Computed values

InGaZnO4 (amorphous, 6.9 surface OH per nm²), surface Ga atom (bonded to 5 O; 4.4 Å below the adsorbate-free surface's top heavy atom) beside reacted SiMe3Cl (split into C3H9Si (on O) and Cl (on In)), surface concentration Γ = 0.86 nm⁻² / PBEsol ΔSCF on r2SCAN+rVV10 geometries (remark: its lab check passed, but had no case like this; one small patch, and a learned potential made the glass; the surface is metastable, as it has a lower form; its calibration, in a metal, may not carry over; other products may be lower) / EB(Ga 2p3/2) (adsorbate-free surface E_vac = 0, calibrated to one experimental line) 1121.80 eV